additional O atom in a-Ta36Si14N50, ensemble average over cells, no zero-point contribution
functional: PBEsol on rescaled r2SCAN geometries
remark: not checked against measurements; the glass itself settled at a site, which makes this unsure; a cell of the glass isn't fully settled; a learned potential made the glass
solution energy E_sol at the lowest-energy site (per atom, referenced to triplet O2 gas): -4.10 eV

additional C atom in a-Ta36Si14N50, in one cell, at the most stable site, with nearby atoms Si 1.91, Ta 2.09, Ta 2.25, Ta 2.29, Ta 2.30 Å away, without zero-point energy
functional: r²SCAN
remark: not checked against measurements; the glass itself settled at a site, which makes this unsure; a learned potential made the glass
solution energy at the most stable site (per atom, from diamond): 0.16 eV

additional F atom in a-TiN, single structural model, most stable position, neighboring titanium atoms at 2.07, 2.14 and 2.57 Å, no zero-point correction
functional: RPBE on rescaled r2SCAN geometries
remark: not checked against measurements; a cell of the glass isn't fully settled; a most stable site has a host atom moved to another place, and a lower one may have been missed; a learned potential made the glass
lowest site solution energy per atom referenced to gaseous F2: -4.20 eV

additional N atom in a-Ru50Ta50, in one cell, at the most stable site, with nearby atoms Ta 2.04, Ta 2.06, Ru 2.09, Ta 2.09, Ta 2.17 Å away, without zero-point energy
functional: PBEsol on rescaled r2SCAN geometries
remark: not checked against measurements; a learned potential made the glass
lowest site solution energy per atom referenced to gaseous N2: -2.17 eV

additional H atom in a-Ti37Al27C36, one cell, most stable site, distances to neighboring Ti atoms 1.92, 1.99, 2.03 and 2.22 Å, without ZPE correction
functional: r²SCAN
remark: not checked against measurements; a learned potential made the glass
lowest site solution energy per atom referenced to gaseous H2: -0.32 eV

additional F atom in a-Ti35Al15N50, in one cell, at the most stable site, with nearby atoms Al 1.82, Al 1.97, Ti 2.27 Å away, without zero-point energy
functional: r²SCAN
remark: not checked against measurements; a learned potential made the glass
lowest site solution energy per atom referenced to gaseous F2: -5.35 eV